Calculations on the etch step F2(g) → F (on 1 O) + F (on 1 Ti) (F2 breaking its F-F bond) on pristine anatase TiO2(101) (in-plane cell area of 1.16 nm²) with r2SCAN+rVV10 yield a pre-reaction highest occupied energy level of the slab with respect to vacuum of -7.86 eV, a vacuum-referenced lowest unoccupied eigenvalue of the slab prior to the step of -4.97 eV and an out-of-plane dipole change per cell at the transition state (relative to the surface before reaction, positive outwards) of -0.01 e Å. Calculations on Cl on O's site next to Cl on O's site in alpha-Al2O3 (space group R-3c) (charge +1, spin 1/2, about C1 symmetry, nucleus: O with 4 Al at 1.87 to 1.97 Å, 2.61 Å from the atom with the most spin) with DFT-HSE06 (remark: this charge is never the stable one) yield an isotropic ¹⁷O hyperfine constant A_iso of -122 MHz, a ¹⁷O dipolar hyperfine coupling T (A∥ = a_iso + 2T) of -12.0 MHz, a ¹⁷O CQ of 2.19 MHz, an asymmetry parameter η of 0.54, a spin density integrated over the atom's Voronoi cell of 0.096 electrons and a s-orbital spin population in the atom's PAW sphere of 0.013 electrons. Calculations on a Si dangling bond (backed by three C) with added NH2 near the interface of Al2O3 on 4H-SiC(0001) (0.9 Å from the Al2O3/4H-SiC(0001) Si-face interface (interface 1), on the 4H-SiC side) with DFT-HSE06 (remark: one site in one model; the site was built around H, so may be tight; a lower structure may be missing; the passivant also bonds to other atoms; its depth differs with its charge; not checked against measurements) yield a binding energy with respect to a gas-phase NH2 radical, positive when bound, with charge q = 0 before and after of 3.74 eV, a binding energy (positive if bound) relative to a free NH2 radical (Fermi level at the VBM of 4H-SiC) of 2.08 eV, a binding energy (positive if bound) relative to a free NH2 radical (Fermi level at mid-gap of 4H-SiC) of 3.65 eV and a binding energy (positive if bound) relative to a free NH2 radical (Fermi level at the CBM of 4H-SiC) of 3.12 eV. With LAK on r2SCAN geometries, we obtain for an In atom (bonded to 5 O; 2.85 Å from the defect) at an O vacancy with one H 2.6 Å away (charge -1; as H on metal; the missing O was bonded to 3 In; the metals nearest to the vacant site are In at 1.6 Å, In at 2.2 Å, In at 2.5 Å, In at 2.8 Å and Ga at 3.0 Å) in amorphous indium-gallium oxide (3:1 In:Ga) (remark: such values missed their lab check, which had only other elements; a learned potential made the glass; it may ionize in a larger cell; metals trap two of the electrons, and in HSE06 such forms are almost never as stable as charge +1; the sign means little, as η is near 1) a nuclear quadrupole interaction constant C_Q(¹¹⁵In) of -184 MHz. Calculations on a Si atom (in C2H6NSi; bonded to N, and to 3 Mo of the surface) of reacted SiH3(NMe2) (split into C2H6NSi (on Mo) and 3 × H (on Mo)) on pristine Mo(110) (at a coverage of 0.89/nm²) with PBEsol ΔSCF on r2SCAN+rVV10 geometries (remark: not checked against measurements; other products may be lower) yield a core-level Si 2p3/2 binding-energy shift (relative to Si bonded to 3 H and N in gaseous SiH3(NMe2), after adding the adsorbate-free surface's work function) of -2.67 eV. Calculations on a-Hf0.5Zr0.5O2/a-SiO2 interface with a nearby oxygen vacancy (1.2 Å into the amorphous Hf0.5Zr0.5O2 from interface 1, total charge 0, reaction: the O vacancy + H2 → 2 H on its cations) with HSE06 + transition-state theory with a kT/h prefactor (remark: one path at one site in one model; may include a change elsewhere in the stack; not checked against measurements) yield a log10 k_−1 (k_−1 in s⁻¹, reverse step, ZPE-corrected) at 125 °C of -11.3 and a log10 k_−1 (k_−1 in s⁻¹, reverse step, ZPE-corrected) at 400 °C of -1.2. Calculations on an O atom (of a hydroxyl; neighbours Ga at 1.89 Å (which has 4 O), Ga at 2.11 Å (5 O); H at 0.971 Å; 0.97 Å from the defect) at interstitial H (charge +1; as a hydroxyl; nearest metals Ga at 2.4 Å, Ga at 2.5 Å, Ga at 3.2 Å, Ga at 3.2 Å and In at 3.5 Å) in amorphous In-Ga-Zn oxide (In:Ga:Zn = 2:3:1) (1 eV broadening, energy scale calibrated to ZnO's measured peak) with LAK with a full core hole on r2SCAN geometries (remark: such values missed their lab check; a learned potential made the glass; includes a lasting rearrangement of the glass) yield an O K-edge absorption onset at a cross section of 0.25 Mb of 533.86 eV, an O K-edge XAS centroid (528–548 eV) of 539.19 eV, a 1st peak energy in O K-XANES (of 2 peaks) of 536.4 eV and an absorption peak position E_peak at the O K edge (peak 2 of 2) of 543.5 eV. With rev-vdW-DF2, we obtain for splitting of Al(CH3)3* into co-products Al(CH3)2* and CH3* on the (0001) face of cobalt (remark: this method missed its lab check; it probably has a faster way to split; an earlier saddle may be higher; a reactant or product has no intact minimum; further bonds break past the saddle) an apparent activation energy relative to the gas-phase reactant of -1.34 eV.